{"compound": "MgB2O4", "space_group": "C2/c", "method": "r²SCAN", "rigidity modulus [GPa]": 102, "Young's modulus E [GPa]": 253, "Poisson's ratio": 0.25, "theoretical density [g/cm^3]": 3.33, "incompressibility K [GPa]": 157, "universal elastic anisotropy index": 1.4}
{"compound": "Y12Co6Sn", "space_group": "No. 204", "method": "r²SCAN", "rigidity modulus [GPa]": 35.0, "Young's modulus E [GPa]": 86.8, "Poisson's ratio": 0.24, "theoretical density [g/cm^3]": 5.55, "incompressibility K [GPa]": 55.4, "universal elastic anisotropy index": 0.00}
{"compound": "Li2Co12P7", "space_group": "No. 174", "method": "r²SCAN", "rigidity modulus [GPa]": 95.3, "Young's modulus E [GPa]": 246, "Poisson's ratio": 0.29, "theoretical density [g/cm^3]": 6.72, "incompressibility K [GPa]": 192, "universal elastic anisotropy index": 0.17}
{"compound": "La2ZrIr4Ge3", "space_group": "No. 115", "method": "r²SCAN", "rigidity modulus [GPa]": 55.8, "Young's modulus E [GPa]": 150, "Poisson's ratio": 0.34, "theoretical density [g/cm^3]": 11.6, "incompressibility K [GPa]": 155, "universal elastic anisotropy index": 0.13}